Calculated properties

Within HISS, Cr substituting for Al (Cr(Al)) in α-Al2O3 (net magnetization 2 μB (q = +1), 3 μB (q = 0)) (remark: such values missed their lab check) is found to have an emission linewidth at 0 K for electron capture by the +1 charge state of 0.82 eV. near-interfacial V_O defect containing 2 added H atoms, a-Al2O3 on a-InGaZn4O7 (within non-crystalline InGaZn4O7, 0.2 Å from interface no. 2) was studied in HSE06 (remark: one site in one model; a lower structure may be missing; the passivant doesn't stay bonded at the defect; includes a wider rearrangement of the stack; not checked against measurements), where its passivation reaction energy at the midgap Fermi level of amorphous InGaZn4O7, chemical potential set by H2 molecules (negative if exothermic) equals -3.38 eV. the 180° domain wall on (10-10) in wurtzite CuI (the zigzag inversion boundary IDB*, at -3% biaxial strain across the polar axis) was studied in HSE06 on r2SCAN+rVV10 geometries (remark: not checked against measurements; small changes of the gap are unreliable), where its calculated energy band gap (of a single domain, on the supercell's k-mesh) equals 2.61 eV, its calculated energy band gap (with the walls, on the supercell's k-mesh) equals 2.54 eV, its ΔEv (relative to single domain) equals -0.06 eV and its ΔEc relative to a single domain equals -0.13 eV. Within r2SCAN, interstitial O in amorphous In-Ga-Zn-O with an In:Ga:Zn atomic ratio of 1:3:2 (site relaxing to a peroxide at q = 0, with O–Ga = 1.87 Å and O–Zn = 2.07 Å on one O, O–In = 2.19 and 2.25 Å on the other) (remark: a learned potential made the glass; not checked against measurements, and a related check on crystals missed; the RPA puts such levels lower in energy; one site in one model) is found to have a trap depth Ec − Et (0/-2) of 1.16 eV. The reaction O-[C4H12NSi]* + MoOF4 → O-MoOF3* + [C4H12NSi]F at a full inhibitor layer of bis(dimethylamino)dimethylsilane (bound by SiMe2(NMe2)2 + H* → SiC4H12N* + C2H7N; 2.1 per nm²), less one molecule per cell, on a-SiO2 slab with 4.1 surface OH per nm² (surface cell area 1.45 nm²) was studied in r2SCAN+rVV10 (remark: not checked against measurements; one patch of a glass that a learned potential made; the reference layer relaxed to a lower form; the slab has a lower form), where its energy of the adsorbed products relative to the separated reactants equals -0.95 eV and its ΔEr for non-interacting reactants going to non-interacting products equals -0.03 eV. the gas-phase electron–ReO2Br collision process yielding the ReO2⁺ fragment ion, a neutral Br atom and 2 free electrons was studied in B2GP-PLYP-D3(BJ)//ωB97X-D3(BJ) (remark: not checked against measurements; a ground state's spin is unsure), where its thermochemical threshold at 0 K equals 13.34 eV. polar orthorhombic (Pca21) ZrO2 with Sc on 6.25% of the cation sites and compensating vacancies on 1.56% of the O sites ((001) film at +2% biaxial strain, one quasi-random Zr30Sc2O63 cell, lowest unconstrained path found for polarization reversal in 32 formula units) was studied in PBEsol (remark: not checked against measurements; the path passes a structure below both polar states), where its energy barrier to polarisation reversal, ΔEb equals 13.3 meV per formula unit. gaseous MoCl2(NH2)⁻ (quintet, anion of: amidodichloromolybdenum) was studied in r2SCAN-D4//ωB97X-D3(BJ), where its ΔE_elec(triplet − quintet) equals 0.47 eV. In on Ce's site in ceria (CeO2) (space group Fm-3m) was studied in DD-RSH-CAM (remark: r2SCAN misplaces the host's 4f levels; this method missed its lab check), where its trap level Et − Ev (+2/+1) equals 1.45 eV, its trap depth Ec − Et (+2/+1) equals 3.68 eV, its trap level Et − Ev (+1/-1) equals 1.91 eV and its trap depth Ec − Et (+1/-1) equals 3.22 eV. A vacancy on P's site in zinc-blende InP (space group F-43m) (charge +3, no free-carrier scattering, 1e20 defects/cm³) was studied in r2SCAN + T-matrix and Boltzmann transport (remark: this method missed its lab check on dopants that give free carriers; the defect's scattering is probably a little low; a lower structure may have been missed; this charge state may not be the stable one), where its κL (300 K, boundary MFP 20 nm) equals 3.11 W/mK, its κL (300 K, boundary MFP 100 nm) equals 5.66 W/mK and its κL (300 K, boundary MFP 1000 nm) equals 9.01 W/mK. Within r2SCAN+rVV10, bis(ethylcyclopentadienyl)ruthenium adsorbed on a full inhibitor layer of HCOOH (bound by HCOOH → CHO2* + ½ H2; 5.6 per nm²) on clean TiN(100) surface (surface cell area 1.78 nm²) is found to have a d(Ru_mol···H_inh), shortest of 2.95 Å, a Ru height of the precursor above the pristine layer's top heavy atom of 3.5 Å and a net charge of the adsorbed molecule by Bader charge analysis of 0.03 e. A vacancy on N's site in BN (space group F-43m) (charge +1, no free-carrier scattering, 1e20 defects/cm³) was studied in PBEsol (partly with r2SCAN force constants) + T-matrix and Boltzmann transport (remark: the same calculation in r2SCAN missed its lab check on dopants that give free carriers; the defect's scattering is probably a little low; from a small supercell, whose images affect the defect strongly; a lower structure may have been missed; this charge state may not be the stable one), where its avg. phonon-defect relaxation rate 1/τ_def (f = 3 THz) equals 0.21 ns⁻¹, its avg. phonon-defect relaxation rate 1/τ_def (f = 4 THz) equals 0.72 ns⁻¹, its avg. phonon-defect relaxation rate 1/τ_def (f = 6 THz) equals 4.5 ns⁻¹, its avg. phonon-defect relaxation rate 1/τ_def (f = 8 THz) equals 21 ns⁻¹, its avg. phonon-defect relaxation rate 1/τ_def (f = 12 THz) equals 210 ns⁻¹ and its avg. phonon-defect relaxation rate 1/τ_def (f = 16 THz) equals 130 ns⁻¹. the isolated neutral Tc–Cs diatomic system (ΔE = E_pair − ΣE_atom, lowest electronic state identified) was studied in scalar-relativistic LDA (remark: not checked against measurements), where its interaction potential at an internuclear distance of 2.4 Å equals -1.018 eV and its interaction potential at an internuclear distance of 2.6 Å equals -1.240 eV. Within rev-vdW-DF2//r2SCAN+rVV10, the reaction GaH(g) → GaH* (adsorption of a growth species) on clean AlN(11-20) (1.07 nm² cell) (remark: not checked against measurements) is found to have an adsorption energy (negative if bound) of -2.52 eV. the gas-phase dissociation MoO2Cl2(OH2) → MoO2Cl2 + H2O was studied in ωB97M-V//ωB97X-D3(BJ) (remark: not checked against measurements), where its D_0 equals 0.35 eV. Within r2SCAN-D4//ωB97X-D3(BJ), the gas-phase dissociative electron attachment e⁻ + P(OEt)2 → P(OEt) + OEt⁻ (remark: not checked against measurements) is found to have a thermochemical threshold at 0 K of 1.86 eV. Within r2SCAN+rVV10, the reaction SnCl2(g) + H* → SnHCl2* (insertion in a surface bond) at a surface Ge atom next to Ge on H/Si(001)-(2×1) surface (cell area 2.36 nm²) (remark: not checked against measurements) is found to have an adsorption energy E_ads of the reactant (negative = exothermic) of -0.67 eV and a reaction energy relative to the separated reactants of -0.67 eV. Within r2SCAN, the ISF lying in the (111) plane of CdTe (space group F-43m) (ε⊥ = −3% (tension positive), energies as enthalpies at the resulting constant normal stress, period 51 Å) (remark: not checked against measurements) is found to have a calculated band gap of the unfaulted crystal of 1.163 eV. InGaZnO4:Sb (R3m, 25% substitution on the In site, [Sb] = 3.1×10²¹ cm⁻³) (crystal with Ga and Zn in separate layers, periodic array of neutral dopants, at the undoped r2SCAN lattice, site symmetry 3m) was studied in r2SCAN (remark: not checked against measurements), where its mean nearest-neighbour distance of antimony equals 2.262 Å, its minimum nearest-neighbour distance of Sb equals 2.249 Å, its max. Sb NN distance equals 2.275 Å, its magnitude of the Sb off-centring from the lattice site equals 0.06 Å and its mean NN distance dNN of the replaced atom (undoped host) equals 2.188 Å. Within r2SCAN ΔSCF on r2SCAN+rVV10 geometries, a C atom (in a molecule with no bond to the surface; bonded to 3 H and O) of intact adsorbed MeOH on silicon (100) surface (2×1) whose dimers each carry one hydrogen atom and one OH group, with all the groups on the same side of the row (θ = 0.85 nm⁻²) is found to have a C 1s core-electron binding energy (CEBE) from the adsorbate-free substrate's vacuum level on a scale anchored to one measured line of 290.87 eV. A Hf atom (bonded to 3 N and 5 C) of intact adsorbed HfCp(NMe2)3 on pristine Cu(111) (θ = 0.67 nm⁻²) was studied in r2SCAN ΔSCF on r2SCAN+rVV10 geometries (remark: its lab check passed, but had no case like this; its calibration, in a metal, may not carry over; less sure for a transition metal in a compound), where its hafnium 4f7/2 electron binding energy below the Fermi level after calibration against a single experimental peak equals 16.20 eV. Within HSE06 (partly with r2SCAN force constants) + T-matrix and Boltzmann transport, Cl substituting for C (Cl(C)) in beta-SiC (1×10²⁰ cm⁻³ of defects in the +1 charge state, neglecting phonon-carrier scattering) (remark: the same calculation in r2SCAN missed its lab check on dopants that give free carriers; the defect's scattering is probably a little low; may not be converged in the phonon mesh; from a small supercell, whose images affect the defect strongly) is found to have a LTC at 300 K with the defect modelled solely by changes in interatomic force constants of 266 W/mK. The W interstitial (W(i)) in TiB2 (space group P6/mmm) was studied in RPBE on r2SCAN geometries (remark: not checked against measurements; may not be converged with the cell's size; it pushes an atom of Ti off its site), where its dissolution energy of W, referenced to bulk W equals 12.75 eV. an adlayer of CHC on Ru(10-11) (0.93 nm² cell) was studied in RPBE//rev-vdW-DF2 (remark: a forced packing, past saturation), where its average formation energy per adsorbate at a coverage of 10.8 nm⁻², relative to gas-phase CH4 and H2 equals 3.64 eV.